DFT results

RS-DDH predicts that Cl3KZn (Cmc2_1) has a calculated smallest direct gap of 7.332 eV.
HSEsol predicts that Ag2O4SiZn (I-4) has a calculated smallest direct gap of 2.400 eV and a hole mass (harmonic mean over directions) of 1.965 m_e.
Experiment gives unstrained LiNbO3 (R3c) a smallest direct gap of 3.8 eV (single crystal, optical absorption). GW (G0W0@HSE06) predicts that rhombohedral LiNbO3 (R3c) (-1% (11-20) biaxial strain) has a calculated smallest direct gap of 5.689 eV.
HSE06 hybrid DFT predicts that Al2CaO4 (P2_1/m) (under uniaxial strain of -1.2% in the [100] direction) has a calculated smallest direct gap of 6.891 eV.